{"formula": "clean diamond(001)-2×1", "case": "neutral Ge atom on C's site, 1.01 nm² cell", "xc": "r²SCAN+rVV10", "remark": "this method missed its lab check; its electronic state is in doubt", "segregation energy from the ninth atomic layer to the second atomic layer (negative if favourable) [eV]": -3.24, "segregation energy from the ninth atomic layer to the third atomic layer (between the dimer rows) (negative if favourable) [eV]": -2.58}
{"formula": "clean Si(001)-2×1, calculated in a cell of four dimers", "case": "neutral Te atom on Si's site, 1.18 nm² slab cell", "xc": "rev-vdW-DF2//r²SCAN+rVV10", "remark": "r2SCAN+rVV10 missed its lab check", "segregation energy from the ninth atomic layer to the second atomic layer (negative if favourable) [eV]": -1.24, "segregation energy from the ninth atomic layer to the third atomic layer (between the dimer rows) (negative if favourable) [eV]": -0.64, "segregation energy from the ninth atomic layer to the fourth atomic layer (between the dimer rows) (negative if favourable) [eV]": -0.55, "segregation energy from the ninth atomic layer to the sixth atomic layer (negative if favourable) [eV]": -0.27}